Calculated properties

Calculations on Li on Ge's site in diamond-cubic Ge in Fd-3m with DFT-r2SCAN (remark: the spin is unsure) yield a no. of unpaired electrons for defect charge -2 of 1, a no. of unpaired electrons for defect charge -3 of 0.0 and a m_loc(Li), q = -2, PAW-sphere projection of 0.04 μB.

Calculations on Ag incorporated on the Ta sublattice (AgTa) in ferroelectric LiTaO3 with DFT-r2SCAN (remark: the spin is unsure) yield a no. of unpaired electrons for defect charge +4 of 2, a no. of unpaired electrons for defect charge 0 of 0.0, a no. of unpaired electrons for defect charge -1 of 1, a no. of unpaired electrons for defect charge -2 of 2, a no. of unpaired electrons for defect charge -3 of 1 and a no. of unpaired electrons for defect charge -4 of 0.0.

With DFT-r2SCAN, we obtain for interstitial Si in rhombohedral LaAlO3 in R-3c (remark: the spin is unsure; a lower state may be missing) a no. of unpaired electrons for defect charge +4 of 0.0, a no. of unpaired electrons for defect charge +3 of 1, a no. of unpaired electrons for defect charge +2 of 0.0, a no. of unpaired electrons for defect charge +1 of 1, a no. of unpaired electrons for defect charge 0 of 0.0 and a m_loc(Si), q = +3, PAW-sphere projection of 0.23 μB.

With DFT-r2SCAN, we obtain for Mn incorporated on the Ga sublattice (MnGa) in Ga3AlP4 in P-43m (alloy with an ordered atomic arrangement) a no. of unpaired electrons for defect charge +1 of 3, a no. of unpaired electrons for defect charge 0 of 4, a no. of unpaired electrons for defect charge -1 of 5, a m_loc(Mn), q = +1, PAW-sphere projection of 3.39 μB, a m_loc(Mn), q = 0, PAW-sphere projection of 3.78 μB and a m_loc(Mn), q = -1, PAW-sphere projection of 4.16 μB.

With DFT-r2SCAN, we obtain for a Cr interstitial defect (Cr_i) in α-BeO (remark: a lower state may be missing) a no. of unpaired electrons for defect charge +4 of 2, a no. of unpaired electrons for defect charge +3 of 3, a no. of unpaired electrons for defect charge +2 of 2, a no. of unpaired electrons for defect charge +1 of 1, a no. of unpaired electrons for defect charge -2 of 2 and a no. of unpaired electrons for defect charge -3 of 3.

Calculations on a F interstitial defect (F_i) in MgZnO2 in Pmc21 (alloy with an ordered atomic arrangement) with DFT-r2SCAN (remark: a lower state may be missing; the guest may have taken a host atom's site) yield a no. of unpaired electrons for defect charge +1 of 0.0.

With r2SCAN+rVV10, we obtain for Ag on Zn's site in MgZnSe2 in P-4m2 (an ordered alloy) a no. of unpaired electrons for defect charge 0 of 1 and a no. of unpaired electrons for defect charge -1 of 0.0.

Calculations on Ge incorporated on the Sb sublattice (GeSb) in Al4Sb3As in P-43m (alloy with an ordered atomic arrangement) with r2SCAN+rVV10 yield a no. of unpaired electrons for defect charge 0 of 1, a no. of unpaired electrons for defect charge -1 of 0.0 and a m_loc(Ge), q = 0, PAW-sphere projection of 0.14 μB.